First-principles data

crystal; space group; system; functional; remark; atomic RMSD from ideal lattice sites [Å]; largest principal strain against the perfect crystal at equal volume, in any cell, uncertain by up to 2 points [%]
hexagonal vanadium disilicide; P6222; antisite disorder, Bragg–Williams order parameter 0.50, with 1 for perfect order and 0 for complete disorder, initialized ferromagnetically; GGA-PBEsol; "the lattice partly rebuilt itself on relaxing; a cell changed shape, which a film might not allow"; 0.43; 4.1
cubic molybdenum; Im-3m; randomly placed Re atoms on Mo sites, defect-to-lattice-site ratio 25.0:100; GGA-PBEsol; -; 0.02; 0.2
TiSi2; Fddd; randomly placed S atoms on Si sites, 2.9 per 100 lattice sites, or 4% of the Si sites; GGA-PBEsol; -; 0.05; 0.2
cubic zirconium nitride; Fm-3m; randomly placed Mo atoms on Zr sites, 6% of Zr sites, equivalent to 2.9 per 100 total lattice sites; GGA-PBEsol; -; 0.03; 0.2